HSE06 predicts that an arsenic-for-nitrogen substitution in hexagonal tungsten mononitride [P-6m2, No. 187] (substituted fraction x = 1/18) (remark: doubtful: the cells may differ in a second way, such as a distortion that only some of them made, so their differences needn't come from the stated change) has a substitution energy of 2.82 eV. PET-OMat-S (machine-learned potential) predicts that a germanium-for-silicon substitution (next to 6 Fe, 1 Mn and 6 Si) in MnFe<sub>3</sub>Si<sub>4</sub> [R3, No. 146] (substituted fraction x = 1/16) has a substitution energy of 1.02 eV. r²SCAN+rVV10 predicts that a calcium-for-tantalum substitution in L21 TaCo<sub>2</sub>Al (substituted fraction x = 1/8) has a substitution energy of 2.47 eV. PBEsol predicts that Hg substituting for Cd (3-fold site) in NaCd4As3 [R-3m] (1 in 16) has a substitution energy of 0.25 eV. r²SCAN+SOC gives a sodium-for-rubidium substitution in RbH<sub>2</sub>SeI [Pmma, No. 51] (substituted fraction x = 1/8) (remark: doubtful: it includes the strain energy of another functional's geometry) a substitution energy of 0.72 eV. r2SCAN gives a sodium-for-strontium substitution in SrAuIn<sub>2</sub>Ge [I4mm, No. 107] (substituted fraction x = 1/5) (remark: doubtful: it includes the strain energy of another functional's geometry) a substitution energy of 1.48 eV. PBEsol gives a cerium-for-lanthanum substitution in CaLa<sub>2</sub>CoBi [P2/m, No. 10] (substituted fraction x = 1/12) a substitution energy of -0.08 eV. PBEsol gives a lithium-for-magnesium substitution (site 1 of 3) in Mg<sub>3</sub>MoO<sub>6</sub> [R3, No. 146] (substituted fraction x = 1/21) a substitution energy of 3.32 eV. AM05 predicts that a manganese-for-silicon substitution in α-iron disilicide (substituted fraction x = 1/16) (remark: doubtful: it includes the strain energy of another functional's geometry) has a substitution energy of 1.25 eV. MACE-MPA-0 (machine-learned potential) predicts that a silicon-for-germanium substitution in UCu<sub>2</sub>Ge<sub>2</sub> [I4/mmm, No. 139] (substituted fraction x = 1/10) has a substitution energy of -0.38 eV. PBEsol gives an arsenic-for-tellurium substitution in Cu<sub>2</sub>CdSiS<sub>2</sub>Te<sub>2</sub> [C2, No. 5] (substituted fraction x = 1/8) a substitution energy of 0.62 eV. r2SCAN predicts that Ag substituting for Pd in K2PdF3Cl [Amm2] (1 in 4) has a substitution energy of 0.72 eV. PBEsol predicts that a lead-for-tin substitution in SnGe<sub>2</sub>Si<sub>5</sub> [Amm2, No. 38] (substituted fraction x = 1/4) has a substitution energy of 0.79 eV. r²SCAN+D3(BJ)-ATM predicts that Zn on the Al site in tetragonal ordered In0.25Ga0.25Al0.5P [#121] (substituted fraction x = 1/16) has a substitution energy of 1.67 eV. r²SCAN+SOC predicts that Nb substituting for Ta (site 1 of 2) in TiTa2WN4 [P3m1] (1 in 8) has a substitution energy of -0.05 eV. r2SCAN predicts that a tellurium-for-arsenic substitution (site 1 of 3) in Al<sub>6</sub>PAs<sub>5</sub> [C222, No. 21] (substituted fraction x = 1/10) has a substitution energy of 1.46 eV. r2SCAN gives a rhodium-for-cadmium substitution in stannite copper cadmium germanium selenide [I-42m, No. 121] (substituted fraction x = 1/5) a substitution energy of 1.86 eV. HSE06 gives a cobalt-for-iron substitution in ferric arsenate [P-1, No. 2] (substituted fraction x = 1/10) a substitution energy of 1.35 eV. PBEsol gives F substituting for C in Hf4GaGeC2 [P-6m2] (1 in 8) a substitution energy of -0.08 eV. MACE-MPA-0 (machine-learned potential) gives a scandium-for-indium substitution in La<sub>6</sub>In<sub>2</sub>CO [Fm-3m, No. 225] (substituted fraction x = 1/8) a substitution energy of 2.34 eV. PET-OMat-S (machine-learned potential) predicts that a bismuth-for-tellurium substitution (6-fold site) in CsYZnTe<sub>3</sub> [Cmcm, No. 63] (substituted fraction x = 1/18) has a substitution energy of 2.16 eV. optB88-vdW predicts that a tungsten-for-tantalum substitution in TaNb<sub>2</sub>Rh<sub>3</sub> [P4/mmm, No. 123] (substituted fraction x = 1/4) (remark: doubtful: it includes the strain energy of another functional's geometry) has a substitution energy of 0.64 eV. WC predicts that Cd substituting for Li in LiMgH3 [R-3] (1 in 8) (remark: doubtful: it includes the strain energy of another functional's geometry) has a substitution energy of 2.93 eV. BEEF-vdW gives Sc substituting for Ta in Ba4Ta2O9 [P63/m] (1 in 4) a substitution energy of 4.15 eV.